DFT results

amorphous-phase Ta3N5, reaction Ta-N + H2O → Ta-OH + H-N of one molecule with one Ta-N bond, single typical site: bond length 1.91 Å, Ta under attack with 4 N neighbors, departing N with 3 Ta neighbors and angles to the bond of 109° and 133°; r2SCAN+rVV10 (remark: this method missed its lab check on reaction energies; a learned potential made the glass; other bonds change too; the search is unsure in glasses with a metal; the molecule splits at another bond first; the attacked bond doesn't fully break); ΔG_rxn (25 °C, each gas at 1 bar): -0.84 eV; ΔG_rxn (400 °C, each gas at 1 bar): -0.18 eV; ΔG_rxn (900 °C, each gas at 1 bar): 0.68 eV
carbon-doped oxide (SiCOH) with two CH3 for every three Si (amorphous Si27C18O45H54 model), reaction Si-O + NH3 → Si-NH2 + H-O of one molecule with one Si-O bond, site selected as typical, Si–O distance 1.61 Å, first shell of 4 O for the attacked Si and 2 Si for the leaving O, Si–O–Si = 145°; r2SCAN+rVV10 (remark: this method missed its lab check on reaction energies; the glass is a bond-switching model); ΔG_rxn (25 °C, each gas at 1 bar): 1.17 eV; ΔG_rxn (400 °C, each gas at 1 bar): 1.77 eV; ΔG_rxn (900 °C, each gas at 1 bar): 2.52 eV
a-SiC:H with 42 at.% H (modeled as Si40C44H60), reaction Si-C + HF → Si-F + H-C of one molecule with one Si-C bond, for cleavage of one typical Si–C bond of length 1.89 Å, Si center bound to 4 C, departing C bound to 2 H and 2 Si, angles at C of 105°, 107° and 115° to the bond; r2SCAN+rVV10 (remark: this method missed its lab check on reaction energies; the glass is a bond-switching model); ΔG_rxn (25 °C, each gas at 1 bar): 0.60 eV; ΔG_rxn (400 °C, each gas at 1 bar): 1.15 eV; ΔG_rxn (900 °C, each gas at 1 bar): 1.88 eV
a-SiOₓ (x = 1.75, Si40O70 model), reaction Si-O + H2O → Si-OH + H-O of one molecule with one Si-O bond, site selected as typical, Si–O distance 1.63 Å, first shell of 4 O for the attacked Si and 2 Si for the leaving O, Si–O–Si = 139°; r2SCAN+rVV10 (remark: this method missed its lab check on reaction energies; the glass is a bond-switching model; other bonds change too); ΔG_rxn (25 °C, each gas at 1 bar): 1.24 eV; ΔG_rxn (400 °C, each gas at 1 bar): 1.88 eV; ΔG_rxn (900 °C, each gas at 1 bar): 2.71 eV
borosilicate glass with an atomic ratio B:Si = 4:15 (modeled as Si30B8O72), reaction B-O + H2O → B-OH + H-O of one molecule with one B-O bond, for one 1.36 Å bond taken as typical, with O (linking 1 B and 1 Si at 150°) displaced from the attacked B (3-fold coordinated by O); r2SCAN+rVV10 (remark: this method missed its lab check on reaction energies; the glass is a bond-switching model); ΔG_rxn (25 °C, each gas at 1 bar): 0.24 eV; ΔG_rxn (400 °C, each gas at 1 bar): 0.85 eV; ΔG_rxn (900 °C, each gas at 1 bar): 1.62 eV
amorphous MgSiO3, reaction Si-O + HF → Si-F + H-O of one molecule with one Si-O bond, at one 1.7 Å bond picked as typical, with the attacked Si bonded to 4 O, and the leaving O to 2 Si and 1 Mg at angles of 110° and 111° to the bond; r2SCAN+rVV10 (remark: this method missed its lab check on reaction energies; a learned potential made the glass; other bonds change too; the search is unsure in glasses with a metal; the search may have missed a lower form); ΔG_rxn (25 °C, each gas at 1 bar): -0.46 eV; ΔG_rxn (400 °C, each gas at 1 bar): 0.11 eV; ΔG_rxn (900 °C, each gas at 1 bar): 0.84 eV
amorphous hydrogenated silicon carbonitride (a-SiCN:H) containing 39 at.% hydrogen (Si36N22C28H54 model), reaction Si-H + HCl → Si-Cl + H2 of one molecule with one Si-H bond, for one reaction site picked to give a low-energy transition state, where H bonded to 1 Si is displaced from Si bonded to 1 H, 2 N and 1 C, breaking a 1.5 Å bond; r2SCAN+rVV10 (remark: this method missed its lab check on reaction energies; the glass is a bond-switching model); reaction free energy ΔG (T = 25 °C, p = 1 bar for each gas, byproduct desorbed into the gas): -0.82 eV; reaction free energy ΔG (T = 400 °C, p = 1 bar for each gas, byproduct desorbed into the gas): -0.73 eV; reaction free energy ΔG (T = 900 °C, p = 1 bar for each gas, byproduct desorbed into the gas): -0.64 eV
amorphous-phase LaAlO3, reaction La-O + HF → La-F + H-O of one molecule with one La-O bond, one scissile bond of 2.53 Å picked for a low-energy TS, attacked La centre bearing 6 O, departing O bearing 1 Al and 3 La at 96°, 98° and 174° to the scissile bond; r2SCAN+rVV10 (remark: this method missed its lab check on reaction energies; a learned potential made the glass; other bonds change too; the search is unsure in glasses with a metal; the molecule falls apart with no barrier; the attacked bond doesn't fully break); ΔG_rxn (25 °C, each gas at 1 bar): -1.56 eV; ΔG_rxn (400 °C, each gas at 1 bar): -0.99 eV; ΔG_rxn (900 °C, each gas at 1 bar): -0.25 eV
carbon-bridged OSG (SiCOH) with bridging CH2:O = 1:3 (model Si32C16O48H32), reaction Si-O + H2O → Si-OH + H-O of one molecule with one Si-O bond, site selected as typical, Si–O distance 1.63 Å, first shell of 4 O for the attacked Si and 2 Si for the leaving O, Si–O–Si = 144°; r2SCAN+rVV10 (remark: this method missed its lab check on reaction energies; the glass is a bond-switching model); ΔG_rxn (25 °C, each gas at 1 bar): 1.13 eV; ΔG_rxn (400 °C, each gas at 1 bar): 1.74 eV; ΔG_rxn (900 °C, each gas at 1 bar): 2.50 eV
amorphous-phase MgAl2O4, reaction Mg-O + H2O → Mg-OH + H-O of one molecule with one Mg-O bond, at one 2.14 Å bond picked for a low product, with the attacked Mg bonded to 5 O, and the leaving O to 2 Al and 2 Mg at angles of 106°, 116° and 130° to the bond; r2SCAN+rVV10 (remark: this method missed its lab check on reaction energies; a learned potential made the glass; other bonds change too; the search is unsure in glasses with a metal; includes a lasting rearrangement of the glass); ΔG_rxn (25 °C, each gas at 1 bar): -0.41 eV; ΔG_rxn (400 °C, each gas at 1 bar): 0.23 eV; ΔG_rxn (900 °C, each gas at 1 bar): 1.04 eV
amorphous-phase Ta2O5, reaction Ta-O + H2 → Ta-H + H-O of one molecule with one Ta-O bond, site selected as typical, Ta–O distance 1.95 Å, first shell of 6 O for the attacked Ta and 2 Ta for the leaving O, Ta–O–Ta = 145°; r2SCAN+rVV10 (remark: this method missed its lab check on reaction energies; a learned potential made the glass; other bonds change too; the search is unsure in glasses with a metal; reducing the cations instead may be far more favourable; the attacked bond doesn't fully break); ΔG_rxn (25 °C, each gas at 1 bar): 1.96 eV; ΔG_rxn (400 °C, each gas at 1 bar): 2.49 eV; ΔG_rxn (900 °C, each gas at 1 bar): 3.21 eV
amorphous-phase Si3N4, reaction Si-N + NH3 → Si-NH2 + H-N of one molecule with one Si-N bond, single typical site: bond length 1.84 Å, Si under attack with 4 N neighbors, departing N with 3 Si neighbors and angles to the bond of 102° and 118°; r2SCAN+rVV10 (remark: this method missed its lab check on reaction energies; a learned potential made the glass; other bonds change too); ΔG_rxn (25 °C, each gas at 1 bar): 2.13 eV; ΔG_rxn (400 °C, each gas at 1 bar): 2.85 eV; ΔG_rxn (900 °C, each gas at 1 bar): 3.78 eV